When Si0.5Ge0.5(100)-(2×1) with one H per dimer atom, after Cl substitution of 1.6 H per nm² (1.23 nm² cell) is calculated with r2SCAN+rVV10 (remark: from a provisional projection; one random arrangement of the alloy), the bond-averaged ICOHP before surface treatment for the surviving backbonds to Ge and Si of a surface Si atom to which the treatment attaches 1 Cl is -5.32 eV and the bond-averaged ICOHP after surface treatment for the surviving backbonds to Ge and Si of a surface Si atom with 1 newly attached Cl is -5.31 eV.